r2SCAN ΔSCF on HSE06 geometries gives an O atom (bonded to 1 Si at 1.61 Å and 1 Hf at 1.96 Å with an angle of 133°; 1.3 Å into the amorphous SiO2 from the SiO2/HfO2 interface nearest the channel's lower face) in a stack of HfO2/SiO2/Si(001) stack with La doping in the dielectric (remark: atoms' shifts narrowly missed their lab check; one small model of the interface) an O 1s core-level shift relative to the mean binding energy inside the amorphous SiO2 on the channel's top face of -1.12 eV.

rev-vdW-DF2 gives the reaction Ta(Cp)* → Ta(cyclo[CCHCHCHCH])* + H* on Si-terminated TaSi2(10-12) a length of the breaking C-H bond in the transition state of 1.68 Å, a magnitude of the imaginary frequency at the transition state in the rigid-slab approximation of 938 cm^-1, a q_ads(TS), net Bader charge of 0.10 e and a zero-point vibrational energy correction to the forward reaction barrier of -0.19 eV.

RPBE predicts that CaF2 [Fm-3m] (fluorite structure, uniaxial tension along [100], all other stress components relaxed) (remark: past the first instability in r2SCAN) has a true stress at 57.5% elongation of 31.3 GPa.

r2SCAN+rVV10//rev-vdW-DF2 predicts that H loss from cyclo[C(CH2CH3)(O)CHCHCHCHCH]* to the surface, giving cyclo[C(CH2CH3)(O)CCHCHCHCH]* + H*, on Mo(321) (remark: the same calculation in rev-vdW-DF2 missed its lab check) has an Ea from the adsorbed reactant of 0.94 eV.

PBEsol + transition-state theory with r2SCAN vibrations predicts that rhenium–aluminum divacancy in Re2Al [I4/mmm] (remark: the same calculation in r2SCAN missed its lab check on diffusion in compounds; a lower path may exist) has a log10 of the basal-plane defect diffusion coefficient in cm²/s at 300 °C of -21.0.

r2SCAN gives an O atom (bonded to 1 In and 2 Ga; 3.20 Å from the defect) at an O vacancy (charge 0; the missing O was bonded to 1 In, 2 Ga and 1 Zn; nearest metals Ga at 1.6 Å, In at 2.1 Å, Ga at 2.2 Å, Zn at 2.5 Å and Ga at 2.9 Å) in amorphous InGaZnO4 of low density (4.75 g/cm³) (remark: such values missed their lab check; a learned potential made the glass) a nuclear quadrupole coupling constant C_Q of ¹⁷O of 5.02 MHz and an asymmetry parameter η of the electric field gradient tensor of 0.35.

transition-state theory with Eckart tunneling on PBE0-D3(BJ)//ωB97X-D3(BJ) predicts that the gas-phase reaction HfI4 + SiH(NH2)3 → HfHI3 + SiI(NH2)3 (second reactant: a molecular model of a hydride on nitride; surface modeled: silicon nitride) (remark: not checked against measurements; in ωB97M-V at 300 °C it's limited by the products' separation, so only an upper bound; another of the model's groups binds in the highest saddle, which may lie too low; overstated, as the saddle lies below the reactants) has a log10 of the high-pressure-limit rate constant (cm³ molecule⁻¹ s⁻¹) at 100 °C of -21.6, a log10 of the high-pressure-limit rate constant (cm³ molecule⁻¹ s⁻¹) at 200 °C of -18.7, a log10 of the high-pressure-limit rate constant (cm³ molecule⁻¹ s⁻¹) at 300 °C of -16.8 and a log10 of the high-pressure-limit rate constant (cm³ molecule⁻¹ s⁻¹) at 400 °C of -15.8.

HSE06 on r2SCAN+rVV10 geometries gives rock salt Ga0.75Sc0.25N with Lu on 12.5% of the cation sites (stress-free, one quasi-random Ga30Sc12Lu6N48 cell) (remark: the same calculation in r2SCAN+rVV10 missed its lab check) a ΔE relative to wurtzite of 398.1 meV per formula unit.

rev-vdW-DF2 predicts that one germanium atom incorporated on the silicon sublattice in the outermost plane of the silicon-terminated (111) face of NiSi2 (remark: this method missed its lab check on pure metals) has a Ge_Si defect formation energy with chemical potentials from solid Ge and solid Si of -0.15 eV and an E_seg (vs. equivalent site 4.6 Å deep, negative when this site is preferred) of -0.58 eV.

ωB97M-V with measured sublimation enthalpies and rev-vdW-DF2's formation energy of the solid gives the reaction 2 Ru(C6H6)(chd)(g) + 9 SiH2Cl2(g) → Ru2Si3(s) + 4 C6H6(g) + 6 SiHCl3(g) + 8 H2(g) (chd: 1,3-cyclohexadiene) (remark: this method missed its lab check) a reaction enthalpy ΔH at T = 298 K of -6.59 eV.

ωB97M-V//ωB97X-D3(BJ) predicts that the gas-phase dissociation HfOBr2 → HfOBr + Br (remark: not checked against measurements) has a bond dissociation energy at 0 K of 4.33 eV.

r2SCAN gives a Ga atom (with a share of the trapped electrons; neighbours O at 1.90, 1.92 and 1.93 Å; nearest metal Ga at 2.45 Å; 1.87 Å from the defect) at an O vacancy (charge 0; the missing O was bonded to 3 Ga; nearest metals Ga at 1.5 Å, Ga at 1.9 Å, Ga at 2.5 Å, Ga at 3.1 Å and Ga at 3.5 Å) in amorphous Ga-Zn-O with Ga:Zn = 5:1 (remark: not checked against measurements; a learned potential made the glass; with the core hole its sign may differ) a Ga 1s binding energy shift in the initial-state approximation, relative to the Ga mean in the pristine film of -0.06 eV and a Ga 1s binding energy shift without final-state effects, relative to the same atom in the absence of the defect of -0.25 eV.

r2SCAN+rVV10 gives Ru2 on θ-TaN(0001) terminated by a full NH layer in place of the next N (unreacted adsorbed state) (remark: this method missed its lab check; rests on an intact structure that is metastable against reacting with the surface; the program warned about an electronic state; the slab's magnetism may be an artefact; an idealized termination; the flat form isn't level) an energy of the heaped or upright form less the flat-lying form of -0.33 eV.

PBEsol gives anatase-type TiO2 containing 2 oxygen vacancies and 2 Ti-site Ca for every 8 formula units (stress-free P-1 cell, most stable atomic arrangement found, axes from the ideal anatase unit cell (a ≤ b)) (remark: not checked against measurements; the anatase cell is probably only metastable; the anatase cell is partly reconstructed) a lattice parameter a of 3.631 Å, a length of lattice vector b of 4.019 Å, a length of lattice vector c of 10.546 Å, a unit-cell volume per formula unit (V/Z) of 38.41 Å³ and a maximum deviation of the cell angles from 90° of 2.3 °.

HSE06 predicts that an interstitial O2 molecule in amorphous In-Ga-Zn oxide (In:Ga:Zn = 2:1:3) (mean over sites beside voids) (remark: a learned potential made the glass; not checked against measurements, and a related check on crystals missed) has a (0/2-) transition level below the conduction band of 0.69 eV, a (0/-) acceptor level below the conduction band of 0.76 eV and a (-/2-) double acceptor level below the conduction band of 0.62 eV.

RPBE-D3//r2SCAN+rVV10 predicts that As(OEt)3 adsorbed on α-cristobalite SiO2(101) with 4.9 single silanols per nm² (0.61 intact molecules per nm²) (remark: the same calculation in r2SCAN+rVV10 missed its lab check) has an E_ads (negative for stable adsorption) of -1.01 eV.

HSE06 on r2SCAN geometries predicts that amorphous Si2N2O with one added Na atom (Fermi level in the centre of the gap) (remark: not checked against measurements; a learned potential made the glass; the guest binds to a flaw of the glass in some cells) has a preferred charge state of 1 e.

HSE06 predicts that an O vacancy in amorphous In-Ga-Zn oxide (In:Ga:Zn = 2:1:1) (171-atom sample no. 2, Fermi level at the conduction band minimum, against ½O2) (remark: a learned potential made the glass; not checked against measurements; corrected for the glass's own relaxation) has an E_form,min + E_mig (long-range), charge +2 of 2.94 eV.

r2SCAN gives an O atom (bonded to 1 In, 1 Ga and 2 Zn; 2.45 Å from the defect) at an O vacancy (charge +2; the missing O was bonded to 2 In and 2 Zn; nearest metals In at 2.0 Å, In at 2.2 Å, Zn at 2.7 Å, Zn at 3.2 Å and Zn at 3.7 Å) in a-In–Ga–Zn–O with cation ratio In:Ga:Zn = 1:3:2 (remark: not checked against measurements; a learned potential made the glass; without the cell's charged background, about 0.2 eV higher per unit of positive charge; with the core hole its sign may differ) an O 1s binding energy shift in the initial-state approximation, relative to the O mean in the pristine film of 0.48 eV and an O 1s binding energy shift without final-state effects, relative to the same atom in the absence of the defect of 0.42 eV.

r2SCAN-D4//ωB97X-D3(BJ) predicts that gas-phase TiF3⁺ production via e⁻ + TiF3(OH) → TiF3⁺ + OH + 2e⁻ (remark: not checked against measurements) has a 0 K thermochemical limit for the reaction of 13.81 eV.

dielectric-dependent range-separated hybrid r2SCAN gives vanadium on Mo's site in free-standing monolayer MoS2 (2H) under 4% biaxial tension (remark: such values missed their lab check) a (0/-) acceptor level above the valence band of 0.85 eV, a (0/-) acceptor level below the conduction band of 0.91 eV and a (0/-1) charge transition level relative to the vacuum level of -5.52 eV.

PBEsol on rescaled r2SCAN geometries predicts that a freestanding [111]-oriented nanowire, 1.27 nm in diameter, of NiAl [Pm-3m] (54-atom Al27Ni27 repeat unit, axial transport at 300 K) (remark: not checked against measurements) has a G_ball (ΔEF = -0.2 eV) of 12.7 G₀, a G_ball (ΔEF = -0.1 eV) of 12.0 G₀, a G_ball (ΔEF = +0.1 eV) of 15.6 G₀ and a G_ball (ΔEF = +0.2 eV) of 15.2 G₀.

r2SCAN-D4//ωB97X-D3(BJ) predicts that dissociative electron ionisation of an isolated GaCl(NH3) molecule into Ga(NH3)⁺, atomic chlorine and 2 outgoing electrons (remark: not checked against measurements) has a 0 K thermochemical limit for the reaction of 9.91 eV.

ωB97M-V//ωB97X-D3(BJ) gives the gas-phase EI fragmentation pathway InF2 + e⁻ → InF + F⁺ + 2e⁻ (remark: not checked against measurements) a 0 K thermochemical limit for the reaction of 19.98 eV.

PW6B95-D3(BJ)//ωB97X-D3(BJ) predicts that the reactant complex of the gas-phase abstraction Nb((CH3)3CN)(N(CH3)2)3 + H → Nb(CH3C(CH2)(CH3)N)(N(CH3)2)3 + H2 (spin doublet) (remark: not checked against measurements) has a ΔH_298 with respect to the isolated reactants of -42.9 kJ mol⁻¹.

ωB97M-V/C-PCM//B3LYP-D4 predicts that aqueous Si–N bond cleavage in Si(NH2)2(OH)-NHSiH3 (Si3N4 cluster model) by H2O with the assistance of H2SO4 (explicit solvation by 3 extra waters, 1 molar etchant in preassociated form, associative channel) (remark: this method missed its lab check) has a ΔG of the reactant complex vs. separated reactants (25 °C) of -25.0 kJ mol⁻¹, a first transition-state free energy referenced to the reactants at infinite separation (silicon–oxygen bond formation, 25 °C) of -22.4 kJ mol⁻¹, a Gibbs free energy of the first intermediate (adduct) relative to the separated reactants at 25 °C of -47.8 kJ mol⁻¹, a ΔG of the second intermediate vs. separated reactants (adduct, 25 °C) of -87.0 kJ mol⁻¹, a Gibbs free energy change at 25 °C from the isolated reactants to the third transition state (transfer of hydrogen) of -41.8 kJ mol⁻¹ and a ΔG(separated reactants → adduct IM3) at 25 °C of -64.1 kJ mol⁻¹.

ωB97M(2) with measured sublimation enthalpies gives the reaction Rh(acac)(CO)2(g) + 3 (CH3)2NNH2(g) → Rh(s) + 3 CH3NCH2(g) + 3 HCN(g) + 4 CO(g) + 13/2 H2(g) (acac: acetylacetonate) (remark: the same calculation in ωB97M-V missed its lab check) a reaction enthalpy ΔH at T = 298 K of 6.70 eV.

RPBE//rev-vdW-DF2 gives rhombohedral B13C2 (remark: not checked against measurements) a Gibbs free energy of formation at 200 °C (harmonic approximation) of -0.084 eV/atom, a Gibbs free energy of formation at 300 °C (harmonic approximation) of -0.085 eV/atom and a Gibbs free energy of formation at 400 °C (harmonic approximation) of -0.086 eV/atom.

PBEsol on HSE06 geometries gives a Si dangling bond (backed by three Si, a centre of the Pb family) (charge -1; 0.7 Å into the Si from the interface; nearest its centre are Si at 0.0 Å, Si at 2.3 Å and Si at 2.4 Å) in a stack of SiO2 on Si(001) under 1.5% biaxial tension (remark: atoms' shifts narrowly missed their lab check; one small model of the interface) an initial-state Si 2p binding energy shift due to the defect, for a single atom 0.0 Å from the defect centre of -1.09 eV, an initial-state Si 2p binding energy shift due to the defect, for a single atom 2.3 Å from the defect centre of -0.63 eV, an initial-state ΔBE(Si 2p) due to the defect (avg. of 2 atoms, 2.4 Å from defect center) of -0.51 eV, an initial-state O 1s binding energy shift due to the defect, for a single atom 3.1 Å from the defect centre of -0.57 eV, an initial-state O 1s binding energy shift due to the defect, for a single atom 3.5 Å from the defect centre of -0.56 eV and an initial-state O 1s binding energy shift due to the defect, for a single atom 3.6 Å from the defect centre of -0.34 eV.

PBEsol on HSE06 geometries predicts that the complex formed by a vacancy on the carbon sublattice and a nitrogen-on-carbon substitution in 4H-SiC [P6_3mc] (4H polytype, charge 0, spin 1/2, on the hexagonal site of C and the quasi-cubic site of C, about Cs symmetry, nucleus: N with 3 Si at 1.79 to 1.80 Å, part of the defect, 3.62 Å from the atom with the most spin) has an a_iso(¹⁴N) of -1.29 MHz, a ¹⁴N anisotropic hyperfine constant b (A∥ = a + 2b) of -0.09 MHz, a ¹⁴N nuclear quadrupole coupling constant of -1.68 MHz and an integrated spin magnetization in the atom's Voronoi volume of -0.002 electrons.

LAK + Boltzmann transport with a constant relaxation time gives SrCu2Ge2 [I4/mmm] (r2SCAN-relaxed structure) (remark: the same calculation in r2SCAN missed its lab check on Hall coefficients for a constant mean free path) an initial slope dρ_H/dB of the ordinary Hall resistivity for B ∥ a at 295 K (negative if electron-like) of 1.35 ×10⁻¹⁰ m³/C, an ordinary Hall coefficient R0 in the low-field limit (T = 295 K, H ∥ c, negative for electrons) of -0.296 ×10⁻¹⁰ m³/C and an orientationally averaged weak-field ordinary Hall coefficient at 295 K of 0.804 ×10⁻¹⁰ m³/C.

HSE06 + Boltzmann transport with a constant mean free path predicts that MoSi2-type Au2Al (r2SCAN-relaxed structure) (remark: the same calculation in r2SCAN missed its lab check; the lattice has imaginary phonons at 295 K in one or more functionals) has an initial slope dρ_H/dB of the ordinary Hall resistivity for B ∥ a at 295 K (negative if electron-like) of 1.73 ×10⁻¹⁰ m³/C, an ordinary Hall coefficient R0 in the low-field limit (T = 295 K, H ∥ c, negative for electrons) of 1.80 ×10⁻¹⁰ m³/C and an orientationally averaged weak-field ordinary Hall coefficient at 295 K of 1.75 ×10⁻¹⁰ m³/C.